Computed values

Calculations on NbOsO₄ in Cmmm (+2% [100] uniaxial strain) with BLYP yield a density of states within about 0.2 eV of the Fermi level of 0.488 states/eV per atom.
Calculations on Lu₂RuCoC₂ in Pmmm with PBE yield a density of states within about 0.2 eV of the Fermi level of 0.547 states/eV per atom.